Calculated properties

We ran HSE06 hybrid DFT on P_Si in the vicinity of the Si$_{4}$O$_{5}$N$_{2}$/Si(001) interface (1.0 Å deep in Si, measured from interface 1) (remark: one site in one model; a metastable level; this method missed its lab check) and found that its (0/-1) charge transition level above the Si VBM is 1.10 eV.
We ran HSE06 hybrid DFT on interstitial H near the interface of ZrO2/SiO2 on Si(001) (2.1 Å into the amorphous SiO2 from interface 2, the first interface of SiO2 with ZrO2, bonded to 1 O at charge +1, bonded to 1 Zr at charge -1) (remark: one site in one model; one charge is only metastable; this method missed its lab check) and found that its (0/-1) charge transition level above the Si VBM is -1.61 eV, its E$_{CBM}$(Si) − ε(0/-1) is 2.73 eV, its trap energy E$_{T}$ − E$_{V}$ for the 0/-1 transition, with respect to the a-SiO$_{2}$ valence band is 2.03 eV, its E$_{CBM}$(a-SiO$_{2}$) − ε(0/-1) is 5.44 eV, its trap energy E$_{T}$ − E$_{V}$ for the 0/-1 transition, with respect to the a-ZrO$_{2}$ valence band is 1.49 eV and its E$_{CBM}$(a-ZrO$_{2}$) − ε(0/-1) is 3.58 eV.
We ran HSE06 hybrid DFT on model 3 of an N-containing O vacancy near the interface of SiO$_{2}$ on Si(001) (0.3 Å deep in Si, measured from interface 1) (remark: one site in one model; includes a wider rearrangement of the stack; its depth differs with its charge; this method missed its lab check) and found that its (+1/-1) charge transition level above the Si VBM is 0.56 eV.
When interstitial H near the interface of Al2O3 on Si(001) (7.9 Å into the Si from interface 2, the lower (001) face of Si against Al2O3, bonded to 2 Si at charge +1, bonded to 1 Si at charge -1) is calculated with HSE06 hybrid DFT (remark: one site in one model; a metastable level; its depth differs with its charge; this method missed its lab check), the (+1/0) charge transition level above the Si VBM is 0.87 eV, the E$_{CBM}$(Si) − ε(+1/0) is 0.26 eV, the trap energy E$_{T}$ − E$_{V}$ for the +1/0 transition, with respect to the a-Al$_{2}$O$_{3}$ valence band is 4.27 eV and the E$_{CBM}$(a-Al$_{2}$O$_{3}$) − ε(+1/0) is 1.17 eV.
When O-vacancy defect near the interface between HfSiO$_{4}$ and Si(001) (lower Si(001)/a-HfSiO$_{4}$ interface (interface 2), 2.9 Å into the a-HfSiO$_{4}$, site bonded to 3 Hf) is calculated with r2SCAN meta-GGA (remark: one site in one model; includes a wider rearrangement of the stack; not converged with the cell's size; a lower structure may be missing; the same calculation in HSE06 missed its lab check), the (+2/0) charge transition level above the Si VBM is 0.28 eV.